Calculated properties

AlN:Se (P63mc, [Se] = 3.0×10²¹ cm⁻³, 6.25% of N sites) (periodic array of neutral dopants, at the undoped r2SCAN lattice, no spin-orbit coupling) was studied in TASK on r2SCAN geometries (remark: not checked against measurements; the structure may be peculiar to so small a cell), where its calculated mean energy of the majority-spin Se p level in the gap relative to the VBM equals 0.02 eV, its calculated E − E<sub>V</sub> at the bottom of the majority-spin Se p gap level equals -0.78 eV, its calculated E<sub>top</sub> of the majority-spin Se p gap level − E<sub>VBM</sub> equals 0.50 eV, its occupation of the majority-spin Se-p level between the VBM and CBM equals 100 % and its majority-spin Se p gap-level weight on Se equals 33 %.
Within harmonic transition-state theory on r2SCAN+rVV10//rev-vdW-DF2, the surface reaction MoBr<sub>4</sub>_ad → MoBr<sub>3</sub>_ad + Br_ad on Si-terminated MoSi<sub>2</sub>(112) (tetragonal phase) in the presence of 8.1 coadsorbed Cl per nm² (1.24 nm² cell) (remark: the same calculation in rev-vdW-DF2 missed its lab check on clean surfaces' barriers; the surface itself rearranges; the layer has a lower arrangement that the search missed; the saddle has no imaginary mode on a rigid slab; the layer rearranges into a higher form than its reference, and a lower one may exist; may include a further rebuilding of the surface; may be too fast, as any rise to the separated fragments isn't counted) is found to have a log10(k<sub>f</sub>/s⁻¹) at 200 °C of -6.3, a log10(k<sub>f</sub>/s⁻¹) at 300 °C of -3.5 and a log10(k<sub>f</sub>/s⁻¹) at 400 °C of -1.4.
adsorbed CH<sub>3</sub>Cl on Al-terminated NiAl(100) was studied in optB88-vdW//rev-vdW-DF2 (remark: the same calculation in rev-vdW-DF2 missed its lab check), where its chemisorption or physisorption energy (negative if bound) equals -0.52 eV and its E<sub>f</sub> [CH<sub>4</sub>(g)/HCl(g)/H<sub>2</sub>(g) reference] equals 0.31 eV.
The Ti vacancy (VTi) in anatase (TiO<sub>2</sub>) (net spin 1 μB at charge -3 and 0 μB at charge -4) was studied in r2SCAN (remark: one charge is never the lowest (negative U); this method missed its lab check), where its (4-/3-) CTL above the VBM equals 0.42 eV and its (4-/3-) CTL below the CBM equals 2.10 eV.
The band of the antisymmetric deformation of CH3 bonded to Si (4 modes per cell) at the reacting site after the step O-H* + SiMe3(OEt) → O-SiMe2(OEt)* + CH4 on (101) surface of α-cristobalite SiO<sub>2</sub> with 4.9 Q³ silanols/nm² (1.6 nm² cell) was studied in rev-vdW-DF2 (remark: not checked against measurements; the product may have lower forms), where its surface-normal component of the infrared intensity per cell equals 6.0 km/mol.
Within r2SCAN, ZnS [F-43m, No. 216] (in shear on (111) along [11-2], other stresses relaxed) is found to have a length of the most stretched Zn–S bond at 59.5% shear strain of 2.519 Å.
a complex of one oxygen vacancy and 2 hydrogen atoms near the interface of amorphous Al<sub>2</sub>O<sub>3</sub> with the β-Ga<sub>2</sub>O<sub>3</sub>(-201) substrate (3.3 Å into the β-Ga2O3 from interface 1) was studied in HISS (remark: one site in one model; one charge is only metastable; includes a wider rearrangement of the stack; its depth differs with its charge; the same calculation in HSE06 missed its lab check), where its (+2/+1) charge transition level above the VBM of β-Ga<sub>2</sub>O<sub>3</sub> equals 6.29 eV.
The O–Hf complex (O<sub>i</sub>–Hf<sub>Al</sub>) in sapphire (Al<sub>2</sub>O<sub>3</sub>) (charge +2, spin 1/2, about C1 symmetry, nucleus: O with 4 Al at 1.87 to 2.03 Å, 3.55 Å from the atom with the most spin) was studied in HSE06, where its ¹⁷O isotropic hyperfine coupling constant equals -4.10 MHz, its axial component of the ¹⁷O hyperfine tensor, (A∥ − A<sub>iso</sub>)/2 equals -2.98 MHz, its electric quadrupole interaction constant eQV_zz/h of O-17 equals 2.29 MHz, its EFG asymmetry parameter η equals 0.72, its net unpaired spin inside the atomic Voronoi polyhedron equals 0.016 electrons and its N<sub>s</sub>↑ − N<sub>s</sub>↓ in the atom's PAW sphere equals 0.001 electrons.
One N2 molecule in amorphous GeSe<sub>2</sub> network (at one cell's lowest site, centred 3.3 Å from the nearest atom of the undisturbed glass, closest contact N to Se 3.42 Å) was studied in r2SCAN+rVV10 (remark: not checked against measurements; a learned potential made the glass), where its gas insertion energy E<sub>ins</sub> (w.r.t. the free gas, negative for binding) equals -0.20 eV and its ZPE correction to the solution energy equals 0.03 eV.
Within ωB97M-V//ωB97X-D3(BJ), the ligand redistribution Rh(CH<sub>2</sub>CHCH<sub>2</sub>)(CO)<sub>2</sub>(g) + GeH<sub>4</sub>(g) → RhH(CO)<sub>2</sub>(g) + GeH<sub>3</sub>CH<sub>2</sub>CHCH<sub>2</sub>(g) (remark: not checked against measurements) is found to have a H(products) − H(reactants) at 298 K of 123.4 kJ mol⁻¹, a reaction free energy ΔG at 100 °C and 1 bar of 99.9 kJ mol⁻¹, a reaction free energy ΔG at 200 °C and 1 bar of 93.5 kJ mol⁻¹, a reaction free energy ΔG at 300 °C and 1 bar of 87.1 kJ mol⁻¹ and a reaction free energy ΔG at 400 °C and 1 bar of 80.7 kJ mol⁻¹.
Within binary-encounter-Bethe (BEB) theory on G0W0 levels//ωB97X-D3(BJ), gaseous Ge(CF3) (name: (trifluoromethyl)germanium) (remark: not checked against measurements) is found to have a total ionization cross section at an incident electron energy of 70 eV of 8.35 Å², a total ionization cross section at an incident electron energy of 100 eV of 8.49 Å², a total ionization cross section at an incident electron energy of 200 eV of 7.27 Å², a total ionization cross section at an incident electron energy of 500 eV of 4.59 Å² and a total ionization cross section at an incident electron energy of 1000 eV of 2.87 Å².
Within r2SCAN, an In atom (bonded to 5 O at 2.08 to 2.20 Å) in amorphous indium zinc oxide with an atomic In:Zn ratio of 1:2 (defect-free, quenched sample 6) (remark: such values missed their lab check, which had only other elements; a learned potential made the glass; the sign means little, as η is near 1) is found to have a ¹¹⁵In quadrupole coupling C_Q (eQV_zz/h) of 179 MHz and an EFG asymmetry parameter η of 0.91.